First-principles data

## GeHfO3 [P21/m, No. 11]
DFT-r2SCAN results
remark: doubtful
harmonic mean of the directional hole effective masses: 1.549 m0